Calculated properties

| Compound | Case | Method | Remark | Result |
|---|---|---|---|---|
| α-cristobalite SiO2(101) with 4.9 single silanols per nm² | band of the O-H stretch of OH bonded to Hf (the 2nd highest in wavenumber of 3 such; one mode per cell) at the reacting site after the step O-Hf(C5H5)(OH)2* + H2O → O-Hf(OH)3* + CpH (earlier: HfCp(NMe2)3 binds at O-H and loses NMe2 as HNMe2, then H2O replaces the grafted group's NMe2 with OH, releasing HNMe2 (twice)), 1.6 nm² cell | r²SCAN+rVV10 | such values missed their lab check in r2SCAN+rVV10; the product may have lower forms | ω<sub>harm</sub> 3868 1/cm; band position with Morse anharmonic correction 3683 1/cm; ω<sub>harm</sub> (D in place of H) 2817 1/cm |
| hydroxylated hexagonal La<sub>2</sub>O<sub>3</sub>(0001) surface with 10.0 OH/nm² | band of the O-H stretch of weakly hydrogen-bonded OH bonded to three La (the lower in wavenumber of 2 such; one mode per cell) at the reacting site before the step O-HfCl3* + H2O → O-HfCl2(OH)* + HCl (earlier: HfCl4 binds at O-H and loses Cl as HCl), 1.2 nm² surface cell | r²SCAN+rVV10 | such values missed their lab check in r2SCAN+rVV10; one of several forms of this termination | ω<sub>harm</sub> 3677 1/cm; ω<sub>harm</sub> (D in place of H) 2677 1/cm |